Computed values

crystal, symmetry, system, theory, ionization energy [eV]
Zn6SeTe5 (100) surface, No. 5, film thickness 12.7 Å, DFT-PBEsol, 5.2
MnBi2Te4, -, "ultrathin sheet, biaxial strain ε∥ = +0.8%", WC, 4.7
CdMgSSe (11-20) surface, No. 160, film thickness 6.3 Å, DFT-PBE, 6.0
AlBN2 (11-20) surface, No. 156, film thickness 8.6 Å, DFT-PBEsol, 5.2
SrTe, -, "(001) film, about 13 Å thick", HSE06@PBE, 5.0
CrBr2Cl, -, ultrathin sheet, HSEsol, 7.7
Sn2GeSeTe2 (11-20) surface, No. 156, film thickness 8.5 Å, DFT (r2SCAN), 4.9
theta-alumina (001) surface, No. 12, film thickness 22.0 Å, DFT-PBE, 6.6